r²SCAN gives an epsilon-SnCu3(100) slab (#59) (6.4 Å thick layer) a ⟨d_NN⟩ of 2.606 Å, a distance between the top and bottom atomic planes of the slab of 4.785 Å and a closest atom–atom distance of 2.529 Å.
PW91 gives an O3-sodium cobalt oxide(11-20) slab (7.3 Å thick layer) (remark: doubtful: it includes the strain energy of another functional's geometry) a surface energy σ of 1.61 J m⁻².
HSE gives ordered Hf0.5Ti0.5O2 (#13) a calculated E_g of 4.40 eV. In experiments on Hf0.5Ti0.5O2 (orthorhombic, Pbcn), the optical gap is 3.42 eV (film, annealed, indirect allowed transition, XPS Hf:Ti 0.38:0.62, optical absorption).
GGA-PBE gives ordered Mg0.2Zn0.8S (#160) an elastic constant C13 of 48.88 GPa, an elastic constant C33 of 131.9 GPa and an elastic constant C44 of 23.37 GPa.
LDA gives PdCo2 (#164) a DOS within ~0.4 eV of E_F of 1.065 states/eV per atom, a degree of spin polarisation around E_F of -44.49 % and a maximum spin magnetic moment on a single atom of 1.668 μB.
PET-OMAD-S (machine-learned potential) gives the (001) surface of Ta2NbGe6 (C222) (6.8 Å film) a surface energy σ of 1.81 J m⁻².
GGA-PBEsol predicts that a (100) surface slab of silica (SiO2) (~10 Å thick) has a lattice constant a of 2.693 Å, a unit cell dimension b of 4.210 Å, a ⟨d_NN⟩ of 1.745 Å and a separation of the outermost nuclei along the surface normal of 10.17 Å.
HSE06@PBE gives the (110) surface of rubidium auride (RbAu) (#221) (17.8 Å thick layer) an E_vac − E_CBM of 2.69 eV.
RPBE predicts that a neutral tungsten-site vacancy (site 1 of 2) in ordered W0.75Mo0.25Se2 (#187) (36 atoms per supercell) has a calculated HOMO-LUMO energy gap ΔE_HL of 0.000 eV.
PET-MAD-S 1.6 (machine-learned potential) gives a neutral nitrogen-site vacancy (site 1 of 4) in Nb5Hf3N8 (#25) (32-site supercell, all Δμ = 0 relative to the elemental phases) a formation energy E_f of 2.87 eV.
r²SCAN predicts that an AlGaNP(11-20) slab (#156) (8.7 Å thick layer) (remark: doubtful: it includes the strain energy of another functional's geometry) has a surface energy σ of 0.45 J m⁻².
WC predicts that the (010) surface of CoCuGeSi (Pmn21) (5.6 Å film) has a work function of 4.83 eV.
MACE-MPA-0 (machine-learned potential) predicts that a neutral titanium-on-cobalt antisite in Co4NbTi (#216) (24-site supercell, all Δμ = 0 relative to the elemental phases) has a formation energy E_f of -0.08 eV.
GGA-PBE gives the (11-20) surface of Y2C electride (R-3m) (5.4 Å film) a surface energy σ of 1.38 J m⁻².
r2SCAN+D3(BJ) predicts that vanadium on the tungsten site in WNbSe4 (#187) (substituted fraction x = 1/4) has a ΔE_sub of -0.33 eV.
r²SCAN predicts that a NbTi2N3(001) slab (#71) (9.1 Å thick layer) has a work function of 3.36 eV.
RPBE gives iron on the cobalt site in Co2Hf (#227) (substituted fraction x = 1/16) a DOS within ~0.4 eV of E_F of 1.204 states/eV per atom.
r²SCAN predicts that HfTi2CN2 (#44) has an E_f of -1.66 eV per atom.
r²SCAN gives the (111) surface of nickel (Ni) (10.0 Å thick layer) a magnetic moment per atom of 0.74 μ_B/atom.
HSE06@PBE gives a neutral tellurium-site vacancy in a sheet of ordered AlTe0.5Se0.5 (36 atoms per supercell) a calculated largest energy gap near the Fermi level of 1.685 eV and a calculated HOMO-LUMO energy gap ΔE_HL of 1.685 eV.
SevenNet-l3i5 (machine-learned potential) predicts that a neutral Se-on-Sb antisite in a sheet of Sb2Se3 (35-atom cell, Se-rich) has a formation energy E_f of 0.53 eV.
GGA-PBEsol predicts that a neutral Cu interstitial in GeSi3O8 (C2) (24-atom cell) has a maximum host-atom displacement of 0.667 Å.
GGA-PBEsol predicts that potassium on the barium site in ZrHfBa2O6 (#123) (doped with 12.5% potassium) has a calculated largest energy gap near the Fermi level of 3.356 eV and a calculated HOMO-LUMO energy gap ΔE_HL of 0.000 eV.
r²SCAN predicts that NbScN2O (#65) has an E_f of -2.06 eV per atom.
GGA-PBE gives the (101) surface of L10 NiFe (P4/mmm) (12.3 Å film) a magnetic moment per atom of 1.68 μ_B/atom.
GGA-PBE gives ordered Ge2.5Si1.5C (#8) (remark: doubtful) a DOS within ~0.2 eV of E_F of 0.057 states/eV per atom.
HSE06@PBE gives an isolated sheet of ordered Sn0.5Ge0.5Se (#26) (4L) (remark: doubtful: the step to a band edge, which was taken from another method's bands, may not hold here) an E_vac − E_CBM of 4.44 eV.
r²SCAN predicts that fluorine on the oxygen site in Föppl-structure lithium peroxide (substituted fraction x = 1/16) has a M_tot per cell of 1 μB and a maximum spin magnetic moment on a single atom of 0.662 μB.
r²SCAN predicts that Al2InGa2P3As2 (Cm) (remark: doubtful) has a hole effective mass m_h* harmonically averaged over directions of 0.255 m_e.
GGA-PBE gives the (010) surface of lanthanum tantalate (LaTaO4) (#36) (15.0 Å thick layer) an ionization energy of 6.15 eV.
HSE03 predicts that titanium orthosilicate (TiSiO4) (#65) has a calculated minimum direct energy gap of 2.316 eV.
GGA-PBE gives niobium on the hafnium site in OsHf (#166) (1-in-16 doping, with +2% equibiaxial strain parallel to (111)) a DOS within ~0.4 eV of E_F of 0.227 states/eV per atom.